Computed values

According to DFT (PBEsol), TiAg in Pmma has a total magnetic moment per atom of 0.19 μB/atom.

According to MACE-MPA-0 (machine-learned potential), trigonal Ru6Co4CuNi in P3m1 (1/1 superlattice) has a volume per atom of 12.7 Å^3/atom.